DFT results

Task: estimate the DFT-PBEsol result for tetragonal TaGdNaKO<sub>5</sub> (P4/nmm, no. 129).
Answer: largest local magnetic moment (spin contribution) 6.883 Bohr magnetons

Q: What does DFT-r2SCAN give for monoclinic NiSiO<sub>3</sub> (C2/c, no. 15)?
A: The largest local magnetic moment (spin contribution) is 1.718 Bohr magnetons.